DFT results

compound, system, functional, remark, equilibrium defect charge state across the full band gap of Si0.75Ge0.25 [e]
Ge dangling bond (backed by three Si) with added F near the interface of SiO2 on relaxed Si0.75Ge0.25(001), "located in Si0.75Ge0.25, interface 2 at a distance of 0.6 Å", r2SCAN, one site in one model; shallow levels aren't counted; a lower structure may be missing, 0.00